First-principles data

- gaseous W(CO)5(PMe3)⁺, doublet, cation of: pentacarbonyl(trimethylphosphine)tungsten: ωB97X-D3(BJ) zero-point vibrational energy 4.263 eV